DFT results

formula, space group, system, functional, "r_min(V–N), charge state q = +2 [Å]", displacement of V from the lattice site in charge state +2 [Å], "r_min(V–N), charge state q = +1 [Å]", displacement of V from the lattice site in charge state +1 [Å], "r_min(V–N), charge state q = 0 [Å]", displacement of V from the lattice site in charge state 0 [Å]
ordered Ga₀.₁₂₅Al₀.₈₇₅N, Cm, "substitutional vanadium impurity at the aluminum site, an ordered alloy, on the 4b site with 4 N neighbours at a mean 1.89 Å", DD-RSH-CAM, 1.79, 0.01, 1.87, 0.04, 1.96, 0.04